Computed values

PdAu (#166), (11-20) slab, 5.7 Å thick layer / PET-MAD-S 1.6 (machine-learned potential) / surface energy: 1.45 J/m²
ScRuP (#189) / PBEsol / density of states within about 0.4 eV of the Fermi level: 0.364 states/eV per atom
NbMn (#166), (10-10) slab, 3.5 Å thick layer / PBE (remark: doubtful) / mean distance to the nearest neighbour: 2.235 Å / distance between the film's outermost nuclei: 2.123 Å / shortest distance between two atoms: 2.015 Å
PbGeTi₂O₆ (#107) / PBE / volume: 14.0 Å³ per atom
HfZrO₄ (#115), neutral vacant Hf site, supercell of 24 atoms / LDA / net spin moment of the cell: 4 μB / largest spin moment on one atom: 0.596 μB
CoFe (P-6m2), (11-20) surface, 3.6 Å film / PBEsol / mean distance to the nearest neighbour: 2.355 Å / distance between the film's outermost nuclei: 2.520 Å / shortest distance between two atoms: 2.343 Å
SnGe (F-43m), neutral F interstitial, 32-atom cell, Sn-rich / PBEsol (remark: doubtful: it includes the strain energy of another functional's geometry) / formation energy: -2.13 eV
zircon-type ZrSiO₄ / PBE0@PBE / calculated smallest direct gap: 7.913 eV
Y₂TaNbO₈ (#5) / PBE (remark: doubtful) / mean electron effective mass: 3.27 electron masses
TlGa₃Ge₄Te₄ (#8) / PBE+D3(BJ) / volume: 28.6 Å³ per atom
WS2, sheet / PBE / electron affinity: 3.89 eV
TiZrPTe₂ (#160), two-dimensional crystal, 2 monolayers / PBE+D3(BJ) / mean distance to the nearest neighbour: 2.642 Å / height between the outermost atoms: 15.90 Å / mean spacing of the layers: 9.414 Å